4H-silicon carbide, phosphorus–hydrogen complex (P_Si–H_i), 4H polytype, charge +1, spin 1/2, on the hexagonal site of Si, about C3v symmetry, nucleus: C with 1 P at 1.77 Å and 3 Si at 1.92 to 1.93 Å, 1.77 Å from the atom with the most spin, mean of 3 alike; r2SCAN on HSE06 geometries (remark: this charge is never the stable one; in a test radical the isotropic part was over 25% off the all-electron value); ¹³C isotropic hyperfine parameter a_iso: 20.7 MHz; axial component b of the carbon-13 hyperfine tensor (A∥ = a + 2b): 5.06 MHz